Computed values

Task: estimate the DFT (r2SCAN) result for AgPS$_{2}$ (space group P4mm, #99) (remark: without LO-TO splitting).
Answer: highest-frequency Γ mode without LO–TO splitting 515 cm^-1

Q: What does MACE-MPA-0 (machine-learned potential) give for Sc$_{2}$Hf$_{5}$ZrN$_{8}$ (space group I4/mmm, #139) ((110) in-plane biaxial strain of -2%)?
A: The V/N is 11.3 A^3/atom.

Q: What does BLYP give for Sc$_{3}$CrHf$_{3}$N$_{8}$ (space group R$\bar{3}$m, #166)?
A: The DOS near E$_{F}$ (about ±0.4 eV) is 0.273 states/eV per atom, the electron spin polarization in an energy window around E$_{F}$ is 65.52 % and the highest spin moment of any atom is 2.138 μB.

Task: estimate the r²SCAN+D3(BJ) result for Ti$_{3}$S$_{5}$Te (space group P31m, #157) (at the lattice parameters of Hf$_{3}$S$_{5}$Te).
Answer: m$_{h}$* (harmonic average over directions) 0.814 m0, isotropic shear modulus μ (Hill approximation) 16.06 GPa, Young's modulus (Voigt–Reuss–Hill average) 34.59 GPa, elastic constant C$_{11}$ 84.48 GPa and elastic constant C$_{12}$ 6.61 GPa

Q: What does SG4 give for Ir$_{7}$Pb (space group Fm$\bar{3}$m, #225)?
A: The isotropic shear modulus μ (Hill approximation) is 178.7 GPa, the Young's modulus (Voigt–Reuss–Hill average) is 454.2 GPa, the elastic constant C$_{11}$ is 511.0 GPa, the elastic constant C$_{12}$ is 239.8 GPa, the elastic constant C$_{44}$ is 215.0 GPa and the ν$_{VRH}$ is 0.271.

Q: What does PET-OMat-S (machine-learned potential) give for tetragonal PbHgSi2P4 (space group I-4, no. 82) (remark: doubtful: it relaxed to a cell whose proportions differ from the given one's by over 8%)?
A: The formation energy per atom is 0.02 eV/atom.

Q: What does rVV10 give for 3R-Ta$_{2}$CS$_{2}$ ((0001) in-plane biaxial strain of +3%)?
A: The DOS near E$_{F}$ (about ±0.2 eV) is 0.300 states/eV per atom, the strain-induced change in total energy is 27.15 meV/atom and the direction-averaged in-plane stress σ$_{ip}$ (positive for tension) is 8.644 GPa.

Q: What does DFT-PBEsol give for CsLiOsO$_{4}$ (space group I$\bar{4}$, #82)?
A: The bulk modulus is 17 GPa.

Q: What does optPBE-vdW give for GdMn$_{2}$Si$_{2}$ (space group I4/mmm, #139) ((001) in-plane biaxial strain of -0.8%)?
A: The DOS near E$_{F}$ (about ±0.2 eV) is 0.586 states/eV per atom, the electron spin polarization in an energy window around E$_{F}$ is -9.78 %, the highest spin moment of any atom is 6.743 μB, the strain-induced change in total energy is 1.445 meV/atom and the direction-averaged in-plane stress σ$_{ip}$ (positive for tension) is -1.803 GPa.

Q: What does hybrid DFT (HSE06) give for CdHgS$_{2}$ (space group Cm, #8)?
A: The V/N is 25.7 A^3/atom.

Q: What does PET-OMAD-S (machine-learned potential) give for SnCd4S2Te3 (space group I4mm)?
A: The formation energy per atom is -0.32 eV/atom.

Q: What does SevenNet-l3i5 (machine-learned potential) give for AgFe$_{2}$SbTe$_{4}$ (space group C2, #5) (remark: doubtful: it relaxed to a cell whose proportions differ from the given one's by over 8%)?
A: The energy relative to the ordered I$\bar{4}$2m structure is -2.222 meV/atom.